* bare (-111) surface of monoclinic HfO2, surface Hf atom (bonded to 6 O and H; 1.4 Å below the adsorbate-free surface's top heavy atom) beside intact adsorbed SiHMe3, areal coverage of 0.76 per square nanometer: HSE06 ΔSCF on r2SCAN+rVV10 geometries (remark: its lab check passed, but had no case like this; its calibration, in a metal, may not carry over; less sure for a transition metal in a compound) BE(Hf 4f7/2) relative to E_vac of the surface prior to adsorption (single-line experimental calibration) 21.61 eV